| formula | case | functional | remark | TS energy vs. gas-phase reactant [eV] |
|---|---|---|---|---|
| reaction Ru(chd)(CO)3* → Ru(chd)(CO)2* + CO* on Ru(10-15) precovered with 5.9 NH per nm² | 1.69 nm² cell, chd: 1,3-cyclohexadiene | RPBE//rev-vdW-DF2 | the layer rearranges into a higher form than its reference, and a lower one may exist; the search may have missed a lower arrangement of the layer | -0.19 |